Within HSE06@PBE, C2HfSi (P6_3mc) ((0001) plane strained biaxially by -2.25%, remaining dimensions unchanged) is found to have a calculated lowest direct band-gap energy E_dir of 1.478 eV.
Within BLYP, Al5As7Ga2 (C2) (C2-ordered, unlike-pair fraction 43%) is found to have a calculated bandgap energy of 1.47 eV.